Simulation summary

Hf2GaC in P63/mmc was studied in GGA-PBEsol, where its bulk modulus B equals 150 GPa.

Within r2SCAN meta-GGA, tetragonal Ag9Ru10Zr5Sc10Si in I4, no. 79 is found to have a bulk modulus B of 130 GPa.

Within GGA-PBEsol, VAs in P63/mmc is found to have a bulk modulus B of 159 GPa.

hexagonal Al5C3N in P63/mmc, no. 194 was studied in r2SCAN meta-GGA, where its bulk modulus B equals 180 GPa.